Computed values

Q: What does HSE06 give for the (110) surface of PdRuZr2 (P4/mmm) (6.8 Å thick film)?
A: The work function is 3.98 eV.

Task: estimate the PBEsol result for the (100) surface of SnIrCa (P4/nmm) (8.8 Å thick film).
Answer: work function 3.44 eV

Q: What does HSE06 give for the (110) surface of Sc5Ni4Zn (P4/mmm) (8.9 Å film)?
A: The work function is 3.55 eV.

Q: What does HSE06 give for the (100) surface of Pd3Ti2 (Cmcm) (14.1 Å thick film)?
A: The work function is 4.80 eV.

Q: What does rVV10 give for an atomically thin sheet of TaHfSe2Te2 (C2/m) (number of layers: 1) (remark: doubtful)?
A: The work function is 4.81 eV.

Q: What does PBEsol give for the (110) surface of Ga5Mg (C2/m) (14.7 Å thick film)?
A: The work function is 4.24 eV.

Task: estimate the LDA result for the (11-20) surface of CuNiSrSi (R3m) (8.1 Å thick film).
Answer: work function 2.99 eV

Task: estimate the PBEsol result for a (110) film of V2MoMn (about 8 Å thick, with Co for the outermost Mn).
Answer: work function 4.71 eV